Simulation summary

Co6Pd2FeNi [Amm2] by BEEF-vdW => net spin moment 1.39 Bohr magnetons per atom